compound	symmetry	functional	result
tetragonal In2N5Sc2Y	I4/mmm	r²SCAN	energy relative to the I4mm order -7.716 meV/atom
monoclinic AlGa5Sb6	Cm	PBE	density 5.090 g/cm³; mean distance to the nearest neighbour 2.689 Å; lattice constant a 16.32 Å; lattice constant b 4.391 Å; lattice constant c 10.47 Å; β of the conventional cell 105.9 °
tetragonal Ga2LiNaTe4	P-42c	PET-MAD-S 1.6 (machine-learned potential)	volume 31.9 Å³ per atom
TbCoGa5	P4/mmm	PBE	volume 17.4 Å³ per atom